{"formula": "beta-Ga2O3", "sg": "C2/m", "case": "interstitial Zn, in the lowest form on its migration path", "xc": "PBEsol", "remark": "a rival form or path lies close; not checked against measurements", "relaxation volume (charge +2, Fermi level at the valence band top) [Å³]": 15.1, "relaxation volume (charge +2, Fermi level at the conduction band bottom) [Å³]": 29.7}
{"formula": "adsorbed NH3 on bare Ta(110)", "case": "molecular adsorption, coverage 0.81 nm⁻²", "xc": "vdW-DF2", "shortest bond from adsorbate N to surface Ta [Å]": 2.39}
{"formula": "Si-H cleavage reaction between the OH⁻ anion and SiGe in aqueous media (cluster model: SiH2(GeH3)-H)", "case": "3 additional explicit water molecules, 1 M etchant, associative mechanism", "xc": "r2SCAN-D4/SMD//B3LYP-D4", "remark": "this method missed its lab check; the change with temperature is unreliable", "log10 of the Eyring rate per bond in s⁻¹ (80 °C, 1 mol/L of etchant)": 2.0}
{"formula": "hydroxylated m-HfO2(-111) with terminal and bridging OH coverages of 2.3 and 2.3 nm⁻²", "case": "W atom (bonded to 6 F, and to 2 O of the surface) of intact adsorbed WF6, adsorbed at an areal density of 0.76/nm²", "xc": "r2SCAN on r2SCAN+rVV10 geometries", "remark": "less sure, as electrons probably drifted into a level that the hole pulls down", "Bader charge of W (with the core hole, counting its charge) [e]": 3.12, "adsorbate's gain of Bader electrons with the core hole (which overstates the charge transfer)": 0.62}
{"formula": "gas-phase dissociative ionization e⁻ + tBuNH2 → (CH3)2CNH2⁺ + CH3 + 2 e⁻", "case": "parent molecule: tert-butylamine", "xc": "B2GP-PLYP-D3(BJ)//ωB97X-D3(BJ)", "remark": "this method's mean absolute error is over its lab check's limit", "thermochemical threshold energy at 0 K [eV]": 8.56}
{"formula": "(001) SnF4 surface", "case": "reaction Sn(CH3)2* + 2 F* → Sn vacancy + SnF2(CH3)2(g) at a top Sn atom (originally bonded to 6 F), in-plane supercell area: 1.65 nm2", "xc": "ωB97M-V//r2SCAN+rVV10", "remark": "not checked against measurements; a state may be metastable", "desorption energy of the etch product [eV]": 3.22}
{"formula": "homogeneous gas-phase protolytic reaction between TaF5 and N2H4 producing Ta(NH2NH)F4 and HF", "xc": "PW6B95-D3(BJ)//ωB97X-D3(BJ)", "remark": "the same calculation in ωB97M-V missed its lab check on activation energies; the saddle lies below the separated products", "activation enthalpy at 298 K (from separated reactants, singlet path) [kJ/mol]": 12.5}
{"formula": "monoclinic (P21/c) HfO2 with Zr on 50% of the cation sites, with the dopants filling adjacent cation planes in turn, normal to the polar phase's a axis", "case": "stress-free, Hf16Zr16O64 cell", "xc": "r2SCAN", "remark": "not checked against measurements", "energy relative to the polar Pca21 phase [meV per formula unit]": -55.8}